First-principles data

Q: What does r2SCAN+U give for rutile titanium dioxide?
A: The density is 4.23 g/cm³ and the energy above competing phases is 8 meV/atom.
When it is measured, the density is 4260 kg/m³ (rutile, 298 K).

Task: estimate the r²SCAN result for Ca2PdTe (space group Cmcm).
Answer: density 4.62 g/cm³, energy above competing phases 105 meV/atom, cohesive energy 3.83 eV/atom and states at Fermi level 0.27 per eV per atom

Task: estimate the r2SCAN+rVV10 result for IrI2Br2 (space group P-1).
Answer: density 6.28 g/cm³, energy above competing phases 13 meV/atom and cohesive energy 2.94 eV/atom

Q: What does r²SCAN give for CaAuGaO4 (space group P212121)?
A: The density is 6.61 g/cm³, the energy above competing phases is 75 meV/atom and the cohesive energy is 4.59 eV/atom.

Task: estimate the r2SCAN+U result for Ni2IrO5 (space group P21/c).
Answer: density 8.26 g/cm³, energy above competing phases 71 meV/atom and states at Fermi level 0.33 per eV per atom

Q: What does r2SCAN+rVV10 give for Al2HfSe5 (space group P21/m)?
A: The density is 5.42 g/cm³, the energy above competing phases is 19 meV/atom and the cohesive energy is 4.64 eV/atom.

Task: estimate the r²SCAN result for ZrZn5 (space group P6/mmm).
Answer: density 7.53 g/cm³, cohesive energy 2.37 eV/atom and states at Fermi level 0.33 per eV per atom

Task: estimate the r²SCAN result for ThMnAsN (space group P4/nmm).
Answer: density 8.20 g/cm³ and cohesive energy 5.64 eV/atom